Simulation summary

## Ca$_2$Ir$_3$Ga$_9$ (C2/c, No. 15), Mössbauer signal from 193Ir nuclei
r²SCAN results
average isomer shift relative to Ir metal: -0.14 mm/s